First-principles data

formula, symmetry, system, theory, Sb isomer shift relative to InSb [mm/s], eQV_zz(Sb) [mm/s], EFG Vzz (Sb) [×10²¹ V/m²], asymmetry parameter of the electric field gradient at Sb
scandium aluminum antimonide Sc₆AlSb₂, P6̄2m, 121Sb nuclear gamma resonance (NGR) spectrum, DFT (r2SCAN), 1.89, -1.20, 2.75, 0.00